[r2SCAN molecular dynamics] Al2O3, recoiling Al atom, corundum structure, bonded to 6 O, 190-atom cell at 0 K, kicked about 3° off [11-20], 29° from pointing at a bonded neighbour, on a line that passes 0.2 Å from the Al atom 4.8 Å ahead, one trajectory after a recoil of 42.8 eV: number of aluminum vacancies remaining = 1, number of oxygen vacancies remaining = 0.00, number of displaced atoms remaining (interstitial, off-site or antisite) = 1, number of same-species replacements = 0.00, final distance of the primary recoil atom from its original lattice site = 2.6 Å